When rhombohedral intermetallic Ca₃Ni₈Sn [R3m] (at 5 GPa) is calculated with r2SCAN, the unit-cell edge length a is 4.915 Å, the unit cell dimension c is 24.15 Å, the ρ is 6.985 g/cc, the mean nearest-neighbour distance is 2.572 Å and the Sn-site bond length averaged over the 16 nearest neighbours is 2.895 Å.

We ran r2SCAN on Ti3Fe2Pd [P4/mmm] and found that its unit-cell edge length a is 2.891 Å, its unit cell dimension c is 9.808 Å, its ρ is 7.326 g/cc and its mean nearest-neighbour distance is 2.576 Å.

We ran HSE06 on trigonal AlSiO₃ [P3̄1m] (+1.5% (0001) biaxial strain) and found that its unit-cell edge length a is 4.780 Å, its unit cell dimension c is 5.536 Å, its ρ is 3.124 g/cc, its mean nearest-neighbour distance is 1.717 Å, its shortest center-to-vertex distance in the O coordination polyhedron is 1.669 Å and its distance from O to its farthest first-shell neighbor is 1.669 Å.

In experiments on unstrained Mo3Al2C (β-Mn type, cubic, P4332), a = 6.865 Å (nominal composition). We ran r2SCAN on beta-Mn-type Mo₃Al₂C (ε_[111] = -0.8%, uniaxial) and found that its unit-cell edge length a is 6.851 Å, its ρ is 7.309 g/cc, its mean nearest-neighbour distance is 2.280 Å, its shortest center-to-vertex distance in the Al coordination polyhedron is 2.545 Å and its mean lateral strain ε_lat is 0.270 %.

We ran r2SCAN on orthorhombic Sc₄P₂SbAsO₁₆ [Immm] and found that its unit-cell edge length a is 6.362 Å, its lattice parameter b is 6.678 Å, its unit cell dimension c is 11.72 Å, its ρ is 4.633 g/cc, its mean nearest-neighbour distance is 1.811 Å and its shortest center-to-vertex distance in the Sb coordination polyhedron is 1.895 Å.

We ran PBEsol on Pt5NiCu4 [P4/mmm] and found that its unit-cell edge length a is 2.720 Å, its unit cell dimension c is 17.83 Å, its ρ is 16.22 g/cc and its mean nearest-neighbour distance is 2.615 Å.

We ran PBEsol on tetragonal intermetallic FePd₂Au [P4/mmm] (↑↑ spin arrangement) and found that its unit-cell edge length a is 2.765 Å, its unit cell dimension c is 7.581 Å, its ρ is 13.34 g/cc and its mean nearest-neighbour distance is 2.642 Å.

We ran r²SCAN+D3(BJ) on orthorhombic C₂N₂Se [Cmce] (at 6 GPa) and found that its unit-cell edge length a is 8.792 Å, its lattice parameter b is 6.606 Å, its unit cell dimension c is 10.79 Å, its ρ is 2.777 g/cc, its mean nearest-neighbour distance is 1.288 Å and its shortest center-to-vertex distance in the Se coordination polyhedron is 1.839 Å.